Calculated properties

Q: What does r²SCAN+rVV10 give for chalcopyrite LiInS2 in I-42d?
A: The ΔE (α-NaFeO<sub>2</sub> type − this phase) is 11 meV atom⁻¹.

Q: What does r²SCAN+rVV10 give for tetragonal NaAlO<sub>2</sub> in P4<sub>1</sub>2<sub>1</sub>2, #92?
A: The ΔE (α-NaFeO<sub>2</sub> type − this phase) is 0.0 meV atom⁻¹.